Computed values

crystal & symmetry & functional & density of states within about 0.4 eV of the Fermi level [states/eV per atom] \\
\hline
ZnGeH6 & R-3 & PBEsol+SOC & 0.111 \\